1. InAu2Bi (P-6m2), (11-20)-oriented surface, 8.8 Å film: DFT-PBE (remark: doubtful: it includes the strain energy of another functional's geometry) surface energy γ 0.5 J m⁻²
2. ordered Hf0.5Ti0.5O2 (Pc), neutral hydrogen in an interstitial position, 24-atom cell: DFT-r2SCAN largest displacement of a host atom 0.266 angstrom
3. BiSb3Te6 (Cm), silicon incorporated on the antimony sublattice (site 3 of 3), 1 in 9: PBE0 theoretical energy separation between the highest filled and lowest empty states 0.000 eV
4. PdNiB (Pmn21): SevenNet-0 (machine-learned potential) atomic volume 11 Å3/atom
5. 2H-niobium(IV) selenide (P63/mmc): DFT (LDA) N(E) within ~0.2 eV of EF 0.858 states/eV per atom
6. BiBr3 (C2/m), Sn substituting for Bi, 1 in 8: PBEsol+D3 M_tot per cell 1 μ_B, largest single-site spin moment (m_max) 0.253 μ_B
7. Ni2CuSn (Ama2), (100)-oriented surface, 8.5 Å film: DFT-PBE work function Φ 4.7 eV
8. LaIn2ScO6 (R3): DFT-PBEsol density 6.369 g/cc, mean nearest-neighbour distance 2.126 angstrom, lattice constant a 5.594 angstrom, c 14.71 angstrom, mean In–neighbor distance (6 nearest neighbors) 2.204 angstrom, mean La–neighbor distance (6 nearest neighbors) 2.453 angstrom
9. CoNiB (Ima2), (010)-oriented surface, 9.9 Å film: DFT-PBE work function Φ 4.2 eV
10. ordered Sn0.25Si0.75 (Fmm2): PET-MAD-S 1.6 (machine-learned potential) atomic volume 25 Å3/atom
11. YNbO4 (yttrium orthoniobate) (P21): DFT (LDA) (remark: doubtful: it includes the strain energy of another functional's geometry) enthalpy of formation -3.5 eV per atom
12. Ge4S2SeTe, neutral Ge-on-Se antisite in a sheet, 32-atom cell, from the pure elements: DFT-PBEsol E_f 1.9 eV
13. BiSb7Te3Se3 (Cm): PET-OMAD-S+D3(BJ) (machine-learned potential) bulk elastic modulus 48 GPa
14. MgCoF4 (Cmmm), (010) surface, 9.9 Å film: DFT-PBEsol theoretical E_gap 0.0 eV
15. TeSe (C2), bismuth incorporated on the tellurium sublattice (site 1 of 2), 16.7% Bi: revPBE+D3(BJ) theoretical energy separation between the highest filled and lowest empty states 0.000 eV
16. SrGe2 (P-3m1), (11-20) surface, 10.3 Å film: DFT-r2SCAN surface energy γ 0.6 J m⁻²